Calculated properties

compound, symmetry, functional, remark, result
LaClF2, No. 63, DFT-HSE06, -, calculated VBM–CBM gap 6.74 eV
HfTiCuAu, No. 99, DFT-r2SCAN, -, imaginary part of the interband dielectric function at 0.5 eV 5.3; imaginary part of the interband dielectric function at 0.75 eV 11; imaginary part of the interband dielectric function at 1 eV 29; imaginary part of the interband dielectric function at 1.25 eV 23; imaginary part of the interband dielectric function at 1.5 eV 26; imaginary part of the interband dielectric function at 2 eV 29
Ba2NiReO6, Fm-3m, r2SCAN+U, -, partial DOS of Ba 5d states at E_F per eV and Ba atom 0.12; partial DOS of Ni 3d states at E_F per eV and Ni atom 0.029; partial DOS of Re 5d states at E_F per eV and Re atom 2.61; partial DOS of O 2p states at E_F per eV and O atom 0.31
CeIn2GaBr6, P21/c, r2SCAN+U, -, energy above the ground-state hull 66 meV per atom; ρ 4.30 g/cc
FeCoPt6, P4/mmm, DFT-r2SCAN, -, abs(m_spin) on Fe (SOC) 3.55 μB; abs(m_spin) on Co (SOC) 2.34 μB
Zr2AuC, No. 63, DFT-r2SCAN, -, bulk modulus B 165 GPa
MgSO3·6H2O, R3, r2SCAN+rVV10, -, mean atoms-in-molecules (AIM) basin volume for Mg 4.7 Å³; mean atoms-in-molecules (AIM) basin volume for H 1.7 Å³; mean atoms-in-molecules (AIM) basin volume for S 15.2 Å³; mean atoms-in-molecules (AIM) basin volume for O 17.5 Å³
Mn2CoRu, No. 44, DFT-r2SCAN, "metallic, and in good metals electrons carry most of the heat", Pugh ratio (K/G) 2.19; speed of sound (longitudinal) 5.40 km s⁻¹; transverse sound velocity 2.88 km s⁻¹; Debye sound velocity v_D 3.22 km s⁻¹; Debye characteristic temperature 407 K; κ_min 1.1 W/m-K
Ac2Ga2S, No. 166, r2SCAN+rVV10, -, number of 6d electrons per actinium atom in filled states 2.1; number of 5f electrons per actinium atom in filled states 0.3; DOS-weighted average of E − E_F over occupied Ac 5f states -3.13 eV; number of 4s electrons per gallium atom in filled states 1.0; DOS-weighted average of E − E_F over occupied Ga 4s states -6.64 eV; number of 4p electrons per gallium atom in filled states 2.2
Sr3Rh6As5, Pmmn, DFT-r2SCAN, -, volume 19.0 Å³/atom
FeCo3, No. 10, DFT-r2SCAN, -, ρλ product along the least favorable axis 8.22 ×10⁻¹⁶ Ω m²; spin polarization of the current 64 %
Ag2Hg7P8Br6, No. 12, DFT-r2SCAN, -, number of 4d electrons per silver atom in filled states 9.9; occupied Ag 4d band centre relative to the VBM -3.19 eV; number of 5d electrons per mercury atom in filled states 9.9; occupied Hg 5d band centre relative to the VBM -6.97 eV; number of 3p electrons per phosphorus atom in filled states 3.6; number of 4p electrons per bromine atom in filled states 5.7
RuPdPt2, No. 166, DFT-r2SCAN, -, calculated band gap including spin-orbit coupling 0.00 eV
Zr4C3As, No. 194, DFT-r2SCAN, -, ρλ product along the least favorable axis 74.0 ×10⁻¹⁶ Ω m²
Sr2Pt4ZnSi3, No. 115, DFT-r2SCAN, -, E_f -0.94 eV atom⁻¹
BaFeF5, P21/c, r2SCAN+U, -, second-order elastic constant C46 -5.4 GPa